| compound | system | method | remark | infrared intensity per cell, sum of the two in-plane polarizations [km/mol] |
|---|---|---|---|---|
| (0001)-oriented β-Si3N4 with 6.0 NH2 and 6.0 NH surface species per nm² | band of the symmetric N-H stretch of hydrogen-bonded NH2 bonded to Si (one mode per cell) at the reacting site after the step N-H* + RuCp2 → N-Ru(C5H5)* + CpH, simulation cell of 1.5 nm² | DFT-PBEsol | not checked against measurements; the product may have lower forms; rough, from few k-points | 19 |